Simulation summary

Task: estimate the PBEsol ΔSCF on HSE06 geometries result for an O atom (bonded to 2 Hf at 2.02 to 2.11 Å and 1 Zr at 2.12 Å; 0.6 Å into the amorphous Hf0.5Zr0.5O2 from the SiO2/Hf0.5Zr0.5O2 interface nearest the channel's upper face) in a stack of Hf₀.₅Zr₀.₅O₂ on Si(001) with an interfacial SiO₂ layer (remark: atoms' shifts narrowly missed their lab check; one small model of the interface; a final state kept from drawing electrons into an empty level; includes this model's interface dipole).
Answer: O 1s binding energy minus its mean inside the amorphous SiO₂ on the top side of the channel -0.89 eV, O 1s initial-state shift with respect to the average binding energy in the interior of the amorphous SiO₂ on top of the channel 0.34 eV and core-hole relaxation part of the O 1s chemical shift with respect to the interior average of the amorphous SiO₂ on the channel's upper surface -1.23 eV

Task: estimate the HSE06 ΔSCF on r2SCAN+rVV10 geometries result for an O atom (in ClMoO2; bonded to Mo; one of 2 alike) of the adsorbed product of the step Si-H* + MoO2Cl2 → Si-MoO2Cl* + HCl on silicon (100) surface in the 2×1 reconstruction with one hydrogen atom bonded to each dimer atom (coverage 0.85 per nm²) (remark: not checked against measurements; the product may have lower forms; less sure, as electrons probably drifted into a level that the hole pulls down).
Answer: O 1s binding energy minus that of O bonded to Mo in gaseous MoO₂Cl₂ -3.22 eV

Task: estimate the r2SCAN ΔSCF result for an O atom (of a hydroxyl; neighbours Zn at 2.12 Å (which has 5 O), Zn at 2.14 Å (4 O), In at 2.25 Å (5 O); H at 0.972 Å; 0.97 Å from the defect) at an O vacancy holding two H (charge +2; as one H on metal and a hydroxyl; the missing O was bonded to 1 In and 3 Zn; nearest metals Zn at 2.0 Å, Zn at 2.3 Å, Zn at 2.4 Å, In at 2.4 Å and Zn at 3.2 Å) in amorphous In-Zn oxide (In:Zn = 1:3) (remark: a learned potential made the glass; without the cell's charged background, about 0.2 eV higher per unit of positive charge).
Answer: XPS chemical shift ΔEb of the O 1s level relative to its mean in the defect-free film 1.57 eV

Q: What does LAK ΔSCF on r2SCAN geometries give for an O atom (neighbours Ga at 1.79 Å (which has 4 O), In at 2.08 Å (5 O), In at 2.31 Å (6 O); 2.77 Å from the defect) at an O vacancy holding one H (charge -1; as H on metal; the missing O was bonded to 1 In and 2 Ga; nearest metals Ga at 1.9 Å, In at 2.5 Å, Ga at 2.7 Å, In at 3.0 Å and In at 3.6 Å) in amorphous InGaZnO_x (In/Ga/Zn molar ratio 1/2/1) (remark: not checked against measurements; a learned potential made the glass; metals trap two of the electrons, and in HSE06 such forms are almost never as stable as charge +1; includes a lasting rearrangement of the glass; without the cell's charged background, about 0.2 eV higher per unit of positive charge)?
A: The XPS chemical shift ΔEb of the O 1s level relative to its mean in the defect-free film is -0.18 eV.